Calculated properties

When Rb$_{2}$Pd$_{3}$S$_{4}$ (space group Fmmm) is calculated with r2SCAN+rVV10, the theoretical Kane energy E$_{P}$ of the lowest direct interband transition is 0.33 eV.
We ran r2SCAN+rVV10 on Cs2ZrCl6 (space group Fm-3m) and found that its heat of formation is -2.4 eV/atom. Measurements on it find a formation enthalpy of -1992 kJ/mol (298 K).
When InWO3 (space group Pm-3m) is calculated with PBEsol, the total magnetic moment per atom is 0.0 μB per atom.
We ran r2SCAN+rVV10 on SnPO$_{3}$F$_{3}$ (space group P2/c) and found that its D$_{calc}$ is 3.83 g/cm^3 and its cohesion energy is 4.69 eV/atom.